{"formula": "NaBiSSe", "sg": "R3m, No. 160", "xc": "PBEsol", "remark": "doubtful", "harmonic mean of the directional hole effective masses [m0]": 0.733}